Computed values

vacancy-ordered double perovskite Cs2SnCl6 was studied in DFT-PBEsol (remark: doubtful: it includes the strain energy of another functional's geometry), where its formation enthalpy equals -1.6 eV per atom.

Within r²SCAN+rVV10, ReSSe (P-6m2) (remark: doubtful: it includes the strain energy of another functional's geometry) is found to have a formation enthalpy of -0.2 eV per atom.

monoclinic HfO2 (P2_1/c) was studied in DFT (LDA), where its formation enthalpy equals -4.1 eV per atom. As measured, HfO2 (P21/c) has a formation enthalpy of -1144.7 kJ/mol (monoclinic, 298 K).

Within r²SCAN+SOC, Pb6SnSe7 (I4/mmm) (remark: doubtful: it includes the strain energy of another functional's geometry) is found to have a formation enthalpy of -0.5 eV per atom.

SrSc2ZrO6 (P2_1/c) was studied in MACE-MPA-0 (machine-learned potential), where its formation enthalpy equals -3.3 eV per atom.

TiMoS4 (P-6m2) was studied in DFT (LDA), where its formation enthalpy equals -1.2 eV per atom.

Within PET-OMat-S (machine-learned potential), Y2Sc2InN5 (R3m) is found to have a formation enthalpy of -1.4 eV per atom.

ordered GaTe0.25Se0.25S0.5 (P3m1) was studied in SevenNet-l3i5+D3(BJ) (machine-learned potential), where its formation enthalpy equals -0.5 eV per atom.